{"formula": "Mg5Zn2O7", "sg": "R-3m", "case": "-2.25% [11-20] uniaxial strain, lateral dimensions fixed", "xc": "PBEsol", "average nearest-neighbor distance [Å]": 2.083, "distance from magnesium to the closest atom in its first coordination shell [Å]": 2.073, "distance from magnesium to the furthest atom in its first coordination sphere [Å]": 2.112}
{"formula": "ordered PbS0.2Se0.8", "sg": "R3m", "xc": "PBEsol", "crystallographic density D_x [g cm⁻³]": 6.439, "average nearest-neighbor distance [Å]": 2.818, "lattice parameter a [Å]": 4.154, "lattice constant c [Å]": 71.64, "⟨d⟩ from the Pb site to its 4 NNs [Å]": 2.938}
{"formula": "Rb2CdHfSe4", "sg": "P-6m2", "case": "(0001) plane strained biaxially by -0.75%", "xc": "PBE", "remark": "doubtful", "DOS near E_F (about ±0.2 eV) [states/eV per atom]": 0.538}
{"formula": "PdNiAuZn", "sg": "P4/nmm", "xc": "PBEsol", "DOS near E_F (about ±0.4 eV) [states/eV per atom]": 0.671, "energy relative to the F-43m ordering [meV per atom]": 3.612}